Simulation summary

Task: estimate the DD-PBE0 result for H interstitial in low-density amorphous InGaZnO$_4$ (4.75 g/cm³) (realization no. 2 of the 168-atom cell, electron chemical potential at the CBM, atomic reference ½H$_2$) (remark: a learned potential made the glass; not checked against measurements; includes a lasting rearrangement of the glass).
Answer: minimum formation energy across sites in the -1 charge state (O–H configuration with two electrons trapped nearby) -1.18 eV